Calculated properties

RhCoNi2Ag2 (space group P1)
functional: HSE
remark: doubtful: it includes the strain energy of another functional's geometry
energy of mixing from RhCo3Ag2 and RhNi3Ag2 in the Cm structure: -10.31 meV/atom